compound & symmetry & functional & calculated smallest valence-to-conduction band gap at the same k-point [eV] \\
\hline
KLaIn$_{2}$I$_{5}$Cl & P1 & LDA & 2.533 \\